Simulation summary

Calculations on monoclinic ZnHgS₂ in Cm ((001) in-plane biaxial strain of +0.8%) with r2SCAN yield a volume per atom of 23 Å³ per atom.
Calculations on rhombohedral Pb₂Nb₃Ta₃ in R32 ((0001) in-plane biaxial strain of -1.2%) with PBE yield a volume per atom of 19 Å³ per atom.
With LDA, we obtain for Ag2FBr in P4/mmm a volume per atom of 18 Å³ per atom.
Calculations on NbP in I41md with PBEsol yield a volume per atom of 16 Å³ per atom.